Computed values

GaAl2N3 (C2/m), (100) surface, 18.5 Å film / DFT-PBEsol / surface energy 1.28 J m⁻²
Au$_2$Pd$_6$Zr (#12), (100) surface plane, film thickness 8.4 Å / BLYP (remark: doubtful: it includes the strain energy of another functional's geometry) / surface energy 1.02 J m⁻²
VMoSi (P-62m), (10-10) surface, 11.5 Å film / r2SCAN+SOC (remark: doubtful: it includes the strain energy of another functional's geometry) / surface energy 2.62 J m⁻²
AuCo$_8$ (#139), (001) surface plane, film thickness 3.5 Å / EAM (force field) / surface energy 1.97 J m⁻²
InSc$_2$Se (#166), (11$\bar{2}$0) surface plane, film thickness 5.4 Å / DFT (LDA) (remark: doubtful: it includes the strain energy of another functional's geometry) / surface energy 1.20 J m⁻²
Sn$_3$Au$_2$ (#194), (0001) surface plane, film thickness 19.7 Å / PET-MAD-S 1.6 (machine-learned potential) / surface energy 0.65 J m⁻²
Ir$_2$Si (#62), (001) surface plane, film thickness 7.6 Å / SevenNet-l3i5 (machine-learned potential) / surface energy 2.09 J m⁻²
ordered Rb$_{0.5}$K$_{0.5}$Br$_{0.5}$I$_{0.5}$ (#123), (110) surface plane, film thickness 6.9 Å / DFT-r2SCAN / surface energy 0.11 J m⁻²
Nb$_{11}$Hf (#65), (010) surface plane, film thickness 7.0 Å / DFT-HSE06 (remark: doubtful: it includes the strain energy of another functional's geometry) / surface energy 2.31 J m⁻²
TaHfCN (#166), (11$\bar{2}$0) surface plane, film thickness 6.3 Å / PET-MAD-S 1.6 (machine-learned potential) / surface energy 3.16 J m⁻²
Co$_6$ZrSi$_6$ (#191), (10$\bar{1}$1) surface plane, film thickness 3.7 Å / DFT-r2SCAN (remark: doubtful: it includes the strain energy of another functional's geometry) / surface energy 2.26 J m⁻²
ordered Mg$_{0.2}$Cd$_{0.8}$O (#139), (001) surface plane, film thickness 11.5 Å / DFT (LDA) (remark: doubtful: it includes the strain energy of another functional's geometry) / surface energy 0.96 J m⁻²
Ga$_4$BNP$_4$ (#8), (010) surface plane, film thickness 5.4 Å / DFT-r2SCAN / surface energy 0.84 J m⁻²
AlAu$_3$Pd$_4$ (#139), (100) surface plane, film thickness 6.1 Å / EAM (force field) / surface energy 1.30 J m⁻²
manganese monoboride (#63), (001) surface plane, film thickness 8.8 Å / DFT-r2SCAN / surface energy 2.87 J m⁻²
Al$_2$PtBa (#63), (001) surface plane, film thickness 7.3 Å / DFT-r2SCAN / surface energy 1.02 J m⁻²
Y$_6$C$_2$PS$_3$ (#12), (010) surface plane, film thickness 5.6 Å / DFT-HSE06 (remark: doubtful: it includes the strain energy of another functional's geometry) / surface energy 1.96 J m⁻²
Pd$_3$Co (#139), (100) surface plane, film thickness 7.6 Å / DFT (LDA) (remark: doubtful: it includes the strain energy of another functional's geometry) / surface energy 2.28 J m⁻²
Al$_4$Pt$_2$Co (#166), (0001) surface plane, film thickness 6.8 Å / DFT-r2SCAN / surface energy 1.55 J m⁻²
Pd$_2$Mo (#63), (110) surface plane, film thickness 8.3 Å / MEAM (force field) / surface energy 2.07 J m⁻²
La4RhPd (P4/mcc), (101) surface, 4.7 Å film / DFT-r2SCAN / surface energy 0.71 J m⁻²
Rh8Pt (I4/mmm), (110) surface, 11.4 Å film / DFT-HSE06 (remark: doubtful: it includes the strain energy of another functional's geometry) / surface energy 2.76 J m⁻²
Ti$_2$HfC$_2$N (#107), (110) surface plane, film thickness 8.8 Å / r2SCAN+SOC / surface energy 1.50 J m⁻²
BiGa$_2$In$_6$ (#12), (110) surface plane, film thickness 8.5 Å / HISS+SOC (remark: doubtful: it includes the strain energy of another functional's geometry) / surface energy 0.33 J m⁻²